First-principles data

[optB88-vdW] Ga₄Al₄N₇As in Cm, Zn dopant on an Al site (ZnAl) (site 1 of 4), substituted fraction x = 1/8: density of states within about 0.4 eV of the Fermi level = 0.018 states/eV per atom
[optB88-vdW] LaIrPdGa₂ in P4/nmm, neutral vacant Ga site (VGa) (5-fold site), 30-atom simulation cell: density of states within about 0.4 eV of the Fermi level = 0.626 states/eV per atom
[LDA] CuAg₃Sb₄S₈ in Pm: hole mass (harmonic mean over directions) = 1.629 m_e
[r2SCAN] CuMoO₄-III, Zn dopant on a Cu site (ZnCu), substituted fraction x = 1/4 (remark: not the ground state): net spin moment of the cell = 3 μB, largest spin moment on one atom = 0.690 μB